Simulation summary

When amorphous Al0.85Hf0.15O1.575 is calculated with r2SCAN+rVV10 (remark: a learned potential made the glass; this method failed its lab check; its conductivities tend to be low), the κ_AF(600 K) is 1.57 W/m·K.
When amorphous La0.81Al0.19O1.5 is calculated with r2SCAN+rVV10 (remark: a learned potential made the glass), the density is 5.82 g cm⁻³.